## hafnium zirconate (HfZrO4) (Cmmm)
DFT-LDA results
total energy with respect to the P-4m2 structure: 87.31 meV atom⁻¹

## chalcopyrite silver aluminium diselenide (I-42d)
r²SCAN results
total energy with respect to the P-4m2 structure: -37.32 meV atom⁻¹

## AlGaSb2 (I-42d)
HSE results
remark: doubtful: it includes the strain energy of another functional's geometry
total energy with respect to the P-4m2 structure: -0.56 meV atom⁻¹